amorphous SiO2 with 4.1 OH per nm², reaction O-H* + Mo(PhEt)2 → O-Mo(PhEt)(PhEt·H)* (Mo(PhEt)2 = bis(ethylbenzene)molybdenum), 1.45 nm² cell, gas at 10 Pa by transition-state theory on rev-vdW-DF2//r2SCAN+rVV10 (remark: this method missed its lab check on sticking probabilities; a lower path may exist; an approximate top, which may be no true saddle; one patch of a glass that a learned potential made; the product can fall back, so it assumes a further step that takes 1 s; the slab has a lower form) → base-10 logarithm of the per-site net rate in s⁻¹ at 150 °C, assuming no competing reactions -4.7, base-10 logarithm of the per-site net rate in s⁻¹ at 250 °C, assuming no competing reactions -6.8, base-10 logarithm of the per-site net rate in s⁻¹ at 350 °C, assuming no competing reactions -8.2, base-10 logarithm of the per-site net rate in s⁻¹ at 450 °C, assuming no competing reactions -9.2
amorphous Si<sub>3</sub>N<sub>4</sub> surface with 4.3 NH<sub>2</sub> nm⁻² and 4.3 NH nm⁻², reaction N-H* + SiMe3(NHSiMe3) → N-SiMe3* + SiMe3(NH2) (SiMe3(NHSiMe3) = hexamethyldisilazane), 1.16 nm² supercell, gas pressure 10 Pa by transition-state theory on HSE06-D3(BJ)//r2SCAN+rVV10 (remark: r2SCAN+rVV10 missed its lab check on sticking probabilities; its edge-sharing tetrahedra may be unusually reactive; one patch of a glass that a learned potential made; the slab has a lower form) → base-10 logarithm of the per-site net rate in s⁻¹ at 150 °C, assuming no competing reactions -10.9, base-10 logarithm of the per-site net rate in s⁻¹ at 250 °C, assuming no competing reactions -9.2, base-10 logarithm of the per-site net rate in s⁻¹ at 350 °C, assuming no competing reactions -8.0, base-10 logarithm of the per-site net rate in s⁻¹ at 450 °C, assuming no competing reactions -7.2